DFT results

Q: What does r2SCAN+rVV10 give for the etch step PF3(g) → F (on 1 In and 1 Zn) + PF2 (on 1 O) (PF3 breaking its P-F bond) on bare amorphous InGaZnO4 (1.16 nm² cell) (remark: not checked against measurements; one patch of a glass that a learned potential made)?
A: The adsorption energy E_ads before reaction (negative = exothermic) is -0.74 eV and the ΔE_rxn from isolated reactants to product is -1.51 eV.